First-principles data

DFT (PBEsol) run on CsScTe2 [Ama2], lattice fixed to that of CsAlTe2 finished: bulk modulus = 8 GPa
AM05 run on VSiC2 [P3m1] finished: density of states within about 0.4 eV of the Fermi level = 0.392 states/eV per atom
DFT-LDA run on Co4FeZr [F-43m] finished: volume = 11.8 Å³/atom
r2SCAN meta-GGA run on CoN5Zr4 [I4/m], AFM, alternating (110) planes finished: volume = 11.7 Å³/atom
DFT (PBEsol) run on AsAt3 [R-3] finished: calculated band gap = 1.41 eV
vdW-DF2 run on Ti3Mo4 [I4/mmm], at 5 GPa finished: volume = 16.5 Å³/atom
MACE-MPA-0 (machine-learned potential) run on Nb2Si10TaV2 [I4/mmm] finished: volume = 13.8 Å³/atom
v2-sregTM run on V3HfCN3 [P4/mmm] finished: density of states within about 0.2 eV of the Fermi level = 0.736 states/eV per atom, spin polarisation near the Fermi level = 31.08 %, largest spin moment on one atom = 0.758 μB
RPA@r²SCAN run on BN2Sc [P3m1] (remark: doubtful: it includes the strain energy of another functional's geometry) finished: formation energy = -0.70 eV/atom
r2SCAN meta-GGA run on HfO6TaZr [Cmcm] finished: density = 9.482 g/cm³, mean distance to the nearest neighbour = 2.168 Å, lattice constant a = 5.023 Å, lattice constant b = 15.12 Å, lattice constant c = 5.042 Å
r2SCAN meta-GGA run on lakargiite (calcium zirconate), -1.6% strain applied along the [010] axis finished: longest distance from O to its first shell of neighbours = 2.450 Å, mean transverse strain = 0.358 %
vdW-DF-cx run on InGaNAs [Pmm2] (remark: doubtful: it includes the strain energy of another functional's geometry) finished: formation energy = -0.10 eV/atom